DFT results

According to DFT (r2SCAN), Ti₈CN₃ in #10 (external pressure of 12 GPa) has a unit-cell parameter a of 4.881 angstrom, a length of lattice vector b of 3.006 angstrom, a c lattice constant of 9.729 angstrom, a density ρ of 5.082 g/cm3, an average nearest-neighbour interatomic distance of 2.039 angstrom and a shortest Ti–X distance (X in the first shell) of 2.033 angstrom.
At the DFT-PBEsol level, CsRbSr2I6 in P4/mmm (at 4 GPa) shows a unit-cell parameter a of 5.969 angstrom, a c lattice constant of 11.94 angstrom, a density ρ of 4.510 g/cm3, an average nearest-neighbour interatomic distance of 3.229 angstrom, a shortest Cs–X distance (X in the first shell) of 4.221 angstrom and a distance from cesium to the furthest atom in its first coordination sphere of 4.253 angstrom.
At the PBE+U level, Ag₂MnCrF₇ in #74 shows a unit-cell parameter a of 7.600 angstrom, a length of lattice vector b of 10.77 angstrom and a c lattice constant of 7.851 angstrom.
At the DFT-PBE level, LaYTa₂O₈ in #5 shows a unit-cell parameter a of 7.165 angstrom, a length of lattice vector b of 11.32 angstrom, a c lattice constant of 5.148 angstrom, a density ρ of 7.460 g/cm3, an average nearest-neighbour interatomic distance of 1.982 angstrom and a lattice angle β of the conventional cell of 130.1 °.